Computed values

Formula & Case & Functional & Largest on-site spin moment [Bohr magnetons] \\
\hline
gadolinium aluminate perovskite & aluminum-site zinc, substituted fraction x = 1/8 & GGA-PBEsol & 6.866 \\